{"compound": "aqueous [SnCl6]²⁻", "system": "octahedral, singlet", "method": "B3LYP-D4/C-PCM with no outer waters", "Sn-Cl distance [Å]": 2.492}